First-principles data

r²SCAN gives Mg6ZnIn (space group P-6m2) an average Bader volume of Mg of 10.1 Å³, an average Bader volume of Zn of 49.4 Å³ and an average Bader volume of In of 56.3 Å³.
HSE predicts that RbCr2Cl6 (space group P-31m, trigonal) has a theoretical lowest direct bandgap of 0.58 eV.
r2SCAN+rVV10 predicts that C4H16CoN11O3 (space group C2/c) has a theoretical band gap of 2.28 eV.
r²SCAN gives Ru4RhAl5 (space group P4/mmm, tetragonal) a nearest-neighbour Ru–Al distance of 2.56 angstrom and a nearest-neighbour Rh–Al distance of 2.60 angstrom.